Calculated properties

hydroxylated wurtzite ZnO(10-10), with 3.0 terminal OH, 3.0 bridging OH and 3.0 H2O per nm², reaction O-H* + TiCl4 → O-TiCl3* + HCl (first ligand exchange), 1.34 nm² cell by HSE06-D3(BJ)//r2SCAN+rVV10 (remark: r2SCAN+rVV10 missed its lab check on barriers; a lower path may exist; other bonds change too) => activation barrier relative to the adsorbed state 0.94 eV, TS energy vs. separated reactants -0.75 eV, energy barrier of the reverse surface reaction, from adsorbed products 0.80 eV, overall kinetic barrier for reaction and desorption (largest cumulative climb between any state and a later one) 0.94 eV
Al vacancy on Al-terminated D019 Al3Y(10-11), ideal cut, lowest-energy termination by r2SCAN + transition-state theory with r2SCAN vibrations (remark: this method missed its lab check on pure metals' adatoms; uses lower magnetic states in which it wasn't relaxed; this ideal face wouldn't be stable in equilibrium) => decimal logarithm of the defect diffusivity in cm²/s for surface migration along [010] at 300 °C -14.4, log₁₀ δD (surface mass transport, cm³/s, 100 °C, along [010], stoichiometric) -32.4, log₁₀ δD (surface mass transport, cm³/s, 300 °C, along [010], stoichiometric) -23.9, log₁₀ δD (surface mass transport, cm³/s, 400 °C, along [010], stoichiometric) -21.5
gaseous MoO2Cl2⁺, doublet, cation of: dichlorodioxomolybdenum by ωB97X-D3(BJ) => zero point energy (ZPE) 0.233 eV, lowest normal-mode frequency (harmonic) 133 cm^-1, highest normal-mode frequency (harmonic) 1071 cm^-1
non-crystalline Ga₂O₃, Ga atom (bonded to 4 O; 3.58 Å from the defect) at an O vacancy holding one H (charge +1; as H on metal; the missing O was bonded to 4 Ga; nearest metals Ga at 1.8 Å, Ga at 2.1 Å, Ga at 2.2 Å, Ga at 2.3 Å and Ga at 3.4 Å) by r²SCAN (remark: not checked against measurements; a learned potential made the glass; without the cell's charged background, about 0.2 eV higher per unit of positive charge; with the core hole its sign may differ) => Ga 1s binding energy shift in the initial-state approximation, relative to the Ga mean in the pristine film 0.31 eV, initial-state Ga 1s core-level binding energy shift relative to the same atom in the defect-free structure 0.05 eV
Si (elemental silicon) [P6₃/mmc], growth-type intrinsic stacking fault (I1) on (0001), repeated every 48 Å by HSE06 on r2SCAN geometries (remark: a shift away from the gap comes only from the repetition) => theoretical band-gap shrinkage -0.014 eV, valence band edge shift with respect to the perfect crystal -0.014 eV, conduction band minimum relative to that of the pristine bulk 0.000 eV
amorphous TiO2 with 4.1 OH per nm², MoCl5 adsorbed on a full inhibitor layer of acetic acid (bound by AcOH + OH* → C2H3O2* + H2O; 4.1 per nm²), 1.46 nm² cell by transition-state theory on rev-vdW-DF2//r2SCAN+rVV10 (remark: not checked against measurements; one patch of a glass that a learned potential made; with estimated vibrations) => Ea(molecular desorption, 400 °C) in the Arrhenius rate law 0.84 eV, log10 k_des (k_des in s⁻¹) for desorption of the intact molecule at 250 °C 10.2, log10 k_des (k_des in s⁻¹) for desorption of the intact molecule at 400 °C 12.0, log10 k_des (k_des in s⁻¹) for desorption of the intact molecule at 550 °C 13.2
amorphous silicon oxycarbide with 9% C and no H (modelled as Si42C10O64), reaction Si-O + H2 → Si-H + H-O of one molecule with one Si-O bond, at one 1.63 Å bond picked as typical, with the attacked Si bonded to 4 O, and the leaving O to 2 Si at an angle of 134° to the bond by PBE0-D3(BJ) on r2SCAN+rVV10 geometries (remark: not checked against measurements; the glass is a bond-switching model) => energy of the pre-reaction complex relative to the gas-phase molecule and the bare glass 0.06 eV
α-quartz SiO2 [P3221], Sc on Si's site, charge 0, spin 1/2, about C1 symmetry, nucleus: Si with 4 O at 1.59 to 1.63 Å, 4.18 Å from the atom with the most spin by PBEsol on HSE06 geometries (remark: HSE06, which gave the structure, may spread the hole too far; the isotropic part lacks core polarization) => ²⁹Si isotropic hyperfine coupling constant 7.09 MHz, A_dip(²⁹Si) (A∥ = A_iso + 2A_dip) -0.56 MHz
polar orthorhombic (Pca21) Hf0.5Zr0.5O2 with La on 6.25% of the cation sites and compensating vacancies on 1.56% of the O sites, (001) film at +1% biaxial strain, one quasi-random Hf15Zr15La2O63 cell, uniform polarization reversal through the tetragonal structure by LDA (remark: not checked against measurements; the tetragonal structure is no minimum here, so the path may pass by others) => ferroelectric switching barrier 56.0 meV per formula unit, E_reversed − E_initial (dopants fixed in place) 36.3 meV per formula unit, spontaneous polarization Ps (half the switched charge along c) 46.5 μC/cm2
TiAl [P4/mmm], slip by 1/2[1-10] on (111), under 2% compressive biaxial strain in the plane by LDA on r2SCAN geometries (remark: not checked against measurements) => γus (normal and lateral relaxation) 574 mJ/m²
a-Si₃N₄ with 4.3 NH₂/nm² and 4.3 NH/nm², RuO4 adsorbed on a full inhibitor layer of butanal (bound by butanal → C4H8O*; 0.9 per nm²), 1.16 nm² cell, gas at 10 Pa by transition-state theory on rev-vdW-DF2//r2SCAN+rVV10 (remark: not checked against measurements; one patch of a glass that a learned potential made; the slab has a lower form; with estimated vibrations) => log10(θ) at adsorption-desorption equilibrium for the intact molecule, 250 °C, reactions ignored -6.3
MoSi₂(112) surface reaction (CH₃)₃CN* → CH₃C(CH₂)(CH₃)N* + H* (tetragonal structure, Si-terminated slab, 16.9 at./nm² of preadsorbed Si), 1.24 nm² cell by rev-vdW-DF2 (remark: not checked against measurements; the surface itself rearranges; the layer rearranges into a lower form than its reference; the layer has a lower arrangement that the search missed) => ΔrE for separately adsorbed species -0.61 eV